We ran r²SCAN+rVV10 on rock-salt Al0.83Sc0.17N doped with 4.17 at.% In (cation basis) (stress-free, one quasi-random Al38Sc8In2N48 cell) (remark: not checked against measurements) and found that its lattice parameter a is 4.158 Å.

We ran r²SCAN+rVV10//rev-vdW-DF2 on the reaction WOCl4(cr) = WOCl4(g) (chain structure, space group I4, 1 formula unit per primitive cell) (remark: the same calculation in rev-vdW-DF2 missed its lab check on differences between like compounds) and found that its magnitude of the static lattice energy (vibrations neglected) is 110.2 kJ mol⁻¹ and its ΔH_sub(298 K) is 105.5 kJ mol⁻¹.

We ran PBE0-D3(BJ)//ωB97X-D3(BJ) on gaseous Mo(O)Me (name: methyloxomolybdenum) (remark: not checked against measurements) and found that its vertical ionization potential is 7.77 eV, its adiabatic ionisation potential (AIP) is 7.57 eV and its vertical first electron affinity is 0.84 eV.

When an extra Al atom in amorphous Y2Si2O7 (mean over cells' lowest sites) is calculated with r2SCAN (remark: not checked against measurements; a learned potential made the glass; a charge between them is left out, as it didn't stay on the guest), the E(+1/+3) - E_VBM is 3.53 eV.

When gaseous GaH2Me (name: dihydrido(methyl)gallium) is calculated with ωB97M-V//ωB97X-D3(BJ), the cation relaxation energy (E_relaxed − E_neutral geometry) is -1.05 eV.

When 4H-SiC:Sb (P63mc, [Sb] = 1.3×10²¹ cm⁻³, 2.78% of C sites) (periodic array of neutral dopants, site beside 4 Si (hexagonal), at the undoped r2SCAN lattice, site symmetry 3m, no spin-orbit coupling) is calculated with HSE06 on r²SCAN geometries (remark: not checked against measurements; another form is close in energy, and other methods may prefer it; the valence band edge is ill-defined), the doping-induced shift of the lowest VBM-derived level is -0.270 eV, the spectral weight of the lowest sublevel of the split valence band edge is 60 %, the doping shift ΔE_v of the second-lowest-energy component of the split VB edge is 0.687 eV and the spectral weight of the second-lowest VBM-derived level is 33 %.

We ran harmonic transition-state theory on r²SCAN+rVV10//rev-vdW-DF2 on the reaction CH3C(CH)CH2* → CH3C(CH)CH* + H* on Si-terminated Mo3Si(110) (remark: the same calculation in rev-vdW-DF2 missed its lab check on barriers) and found that its log10 of the forward rate coefficient in s⁻¹ at 200 °C is 8.2, its log10 of the forward rate coefficient in s⁻¹ at 300 °C is 9.2, its log10 of the forward rate coefficient in s⁻¹ at 400 °C is 9.9 and its log10 of the reverse rate constant in s⁻¹ at 300 °C, per site at unit coverages is 8.2.

When the gas-phase dissociative electron attachment e⁻ + Si(O)Me → SiO + CH3⁻ is calculated with CCSD(T)//ωB97X-D3(BJ) (remark: not checked against measurements), the thermochemical threshold at 0 K is 0.82 eV.

When an O atom (neighbours Zn at 1.95 Å (which has 4 O), In at 2.07 Å (5 O), In at 2.08 Å (4 O); 2.57 Å from the defect) at an O vacancy holding two H (charge 0; as two H on metals; the missing O was bonded to 2 In, 1 Ga and 1 Zn; nearest metals Ga at 1.7 Å, Zn at 2.0 Å, In at 2.2 Å, In at 2.6 Å and Zn at 3.3 Å) in amorphous InGaZnO4 (cooled at 3 K/ps) is calculated with HSE06 ΔSCF on r²SCAN geometries (remark: not checked against measurements; a learned potential made the glass), the O 1s core-level shift (CLS) from the mean O binding energy in the pristine film is 0.11 eV.

When pseudomorphic Ti on W(100) (1 monolayer) is calculated with r²SCAN+rVV10 (remark: the slab's magnetism may be an artefact), the E_vac − E_F is 3.59 eV, the minimum first-layer–substrate W distance is 2.69 Å, the first-layer Bader charge per atom is 0.95 e, the absolute value of the Hirshfeld-projected spin moment per atom, top layer is 0.16 Bohr magnetons and the d-band center of the top layer relative to the Fermi level is 0.90 eV.

When the initial uptake of tricarbonyl(trimethylenemethane)ruthenium after the inhibitor butanal (100 Pa; a layer with a one-molecule gap in each cell wherever it stays) on bare Ru(0001) versus AlN(0001), with NH2 on three in four of the top Al atoms and NH3 on the rest (precursor at 10 Pa) is calculated with transition-state theory on optB88-vdW//r²SCAN+rVV10 (no better than guessing on published processes) (remark: r2SCAN+rVV10 missed its lab check on sticking probabilities; first steps on ideal surfaces, not a film's selectivity; this approach missed its lab check on selectivity; uptake on AlN is rough; uptake on Ru(0001) is rough), the log10 of the relative uptake rate on Ru(0001) versus AlN at 150 °C is 12.8, the log10 of the relative uptake rate on Ru(0001) versus AlN at 250 °C is 10.3 and the log10 of the relative uptake rate on Ru(0001) versus AlN at 350 °C is 8.6.

We ran HSE06 on the Ga_{Sn} defect in rutile SnO2 [P42/mnm] (charge 0, spin 1/2, about C2v symmetry, nucleus: Sn with 6 O at 2.05 to 2.08 Å, 4.19 Å from the atom with the most spin, mean of 4 alike) (remark: the isotropic part lacks core polarization) and found that its smallest-magnitude principal value of the ¹¹⁹Sn hyperfine tensor is 7.70 MHz, its A(¹¹⁹Sn) principal value (middle in magnitude) is 8.70 MHz and its largest-magnitude ¹¹⁹Sn A-tensor principal component is 9.06 MHz.

We ran optB88-vdW//rev-vdW-DF2 on the reaction CH3C(CH2)OH* → CH3C(CH)OH* + H* on Al/Rh-terminated RhAl(110) (remark: the same calculation in rev-vdW-DF2 missed its lab check) and found that its energy barrier for the surface reaction from the adsorbed initial state is 0.57 eV and its transition-state energy referenced to the vapour-phase reactant is -0.48 eV.

We ran scalar-relativistic r²SCAN on the Xe–La pair (neutral atoms, isolated) (lowest electronic state found, relative to the separate atoms) (remark: not checked against measurements; r2SCAN's free La atom has a configuration that isn't the lowest in CCSD(T)) and found that its pair potential V(r) at r = 3.25 Å is 0.084 eV, its pair potential V(r) at r = 3.5 Å is 0.003 eV and its pair potential V(r) at r = 3.75 Å is -0.020 eV.

We ran r²SCAN on r²SCAN+rVV10 geometries on an N atom (bonded to 2 H and N; accepting an H bond from O, donating an H bond to O) of intact adsorbed N2H4 on a-HfO2 with OH coverage of 6.7 nm⁻² (coverage 0.84 per nm²) (remark: one small patch, and a learned potential made the glass) and found that its ground-state partial charge on N from Bader analysis is -0.82 e, its net Bader charge of the core-ionized nitrogen atom, core-hole charge included is -0.91 e and its core-hole-induced increase in the adsorbate's Bader electron count (overestimates CT) is 0.18.

When the gas-phase dissociative ionization e⁻ + AlH(vinyl) → AlH + C2H3⁺ + 2 e⁻ is calculated with ωB97M-V//ωB97X-D3(BJ) (remark: not checked against measurements), the thermochemical threshold at 0 K is 10.65 eV.

We ran ωB97M-V//ωB97X-D3(BJ) on gaseous ZrOI (name: iodooxozirconium) (remark: not checked against measurements; spin-contaminated; probably a little low, as the bonds to iodine come out too short) and found that its vertical first electron affinity is 1.51 eV and its vertical electron detachment energy of the anion is 1.63 eV.

We ran r²SCAN+rVV10 on the band of the symmetric Ru-O stretch of O bonded to three Ru (2 modes per cell) at the reacting site after the step O2 → O* + O* (O2 dissociates at its O-O bond) on bare Ru(0001) (1.0 nm² cell) (remark: such values missed their lab check in r2SCAN+rVV10; the product may have lower forms) and found that its position of the band's lowest-lying mode in the harmonic approximation is 533 cm⁻¹ and its highest harmonic frequency in the band is 551 cm⁻¹.

We ran B2GP-PLYP-D3(BJ)//ωB97X-D3(BJ) on the gas-phase dissociative ionization e⁻ + PMe2(NHtBu) → PMe2 + NHtBu⁺ (rearranged) + 2 e⁻ (remark: not checked against measurements) and found that its thermochemical threshold at 0 K is 8.11 eV.

We ran rev-vdW-DF2//r²SCAN+rVV10 on the reaction BH2* → BH* + H* (decomposition of an adsorbed fragment; the group's H moves to a surface Si atom that is three or more bonds from its site, and its B atom bonds to a surface Si atom that is two bonds from its site) at the two atoms of one dimer (Si-BH2 and Si-H) on otherwise clean 2×1-reconstructed Si(001) under an in-plane strain of +1.5% (2.44 nm² cell) (remark: not checked against measurements; a bare dimer is flat rather than buckled in some state; on this stretched face a flat dimer may be lower; other bonds change too; the surface rearranged as it relaxed) and found that its reaction energy (ΔE_rxn) is -0.40 eV.

We ran RPBE//r²SCAN+rVV10 on the reaction MoF6 → MoF5* + F* on Co(0001) (clean surface) (0.84 nm² cell) (remark: not checked against measurements; other bonds change too) and found that its annealed-surface reaction energy, separated reactants to adsorbed products is 0.18 eV.

When Ge on Al's site in alpha-Al2O3 [R-3c] (charge +1) is calculated with PBEsol, the on-site force constant of Ge along the softest direction is 27.2 eV/Å², the middle eigenvalue of the on-site force-constant matrix of Ge is 31.3 eV/Å² and the on-site force constant of Ge along the stiffest direction is 31.3 eV/Å².

We ran r²SCAN-D4//ωB97X-D3(BJ) on the gas-phase dissociative ionization e⁻ + SiH2ClI → SiH2Cl⁺ + I + 2 e⁻ (remark: not checked against measurements) and found that its thermochemical threshold at 0 K is 11.11 eV.

We ran ωB97X-D3(BJ) on gaseous GaH2I (name: dihydridoiodogallium) and found that its harmonic vibrational wavenumber (mode 1 of 6, in increasing order) is 267 cm⁻¹, its harmonic vibrational wavenumber (mode 2 of 6, in increasing order) is 477 cm⁻¹, its harmonic vibrational wavenumber (mode 3 of 6, in increasing order) is 605 cm⁻¹, its harmonic vibrational wavenumber (mode 4 of 6, in increasing order) is 744 cm⁻¹, its harmonic vibrational wavenumber (mode 5 of 6, in increasing order) is 2043 cm⁻¹ and its harmonic vibrational wavenumber (mode 6 of 6, in increasing order) is 2047 cm⁻¹.